Computed values

Formula, Case, Theory, Remark, Initial-state In 1s binding-energy shift (relative to its element's mean in the defect-free film) [eV], Initial-state In 1s binding-energy shift (relative to the same atom without the defect) [eV]
amorphous In-Ga oxide (In:Ga = 1:2), "In atom (bonded to 5 O; 3.86 Å from the defect) at an O vacancy (charge 0; the missing O was bonded to 1 In and 2 Ga; nearest metals Ga at 1.6 Å, Ga at 1.8 Å, In at 2.2 Å, Ga at 3.2 Å and Ga at 3.5 Å)", r2SCAN, not checked against measurements; a learned potential made the glass; with the core hole its sign may differ, -0.24, 0.18